Simulation summary

Ag2HgSe2 (P-1, no. 2), Au-for-Ag substitution, 1 in 14; DFT (r2SCAN); substitution energy 0.00 eV
ordered Hf2Se0.5S0.5 (P-6m2, no. 187), Mo-for-Hf substitution (3-fold site), 1 in 16; DFT (PBEsol); substitution energy 2.00 eV
In6P2AsSb3 (Pm, no. 6), Te-for-Sb substitution (site 3 of 3), 1 in 6; DFT (LDA) (remark: doubtful: it includes the strain energy of another functional's geometry); substitution energy -0.05 eV
Sc2Ir3Rh3B4 (P2/m, no. 10), Pt-for-Ir substitution (site 1 of 2), 1 in 6; hybrid DFT (HSE06); substitution energy 0.48 eV
Sc2Ir6B (Fm-3m, no. 225), Ti-for-Sc substitution, 1 in 8; DFT (r2SCAN); substitution energy 0.08 eV
trigonal GST-147, W-for-Sb substitution (site 2 of 2), 1 in 16; MS-B86bl (remark: doubtful: it includes the strain energy of another functional's geometry); substitution energy 1.84 eV
CoPtNiAl3 (P4/mmm, no. 123), Ag-for-Pt substitution, 1 in 8; DFT (PBEsol); substitution energy 1.68 eV
AsO2 (arsenic dioxide), Br-for-O substitution (site 1 of 3) in a sheet, 1 in 16; MACE-MPA-0 (machine-learned potential); substitution energy 1.20 eV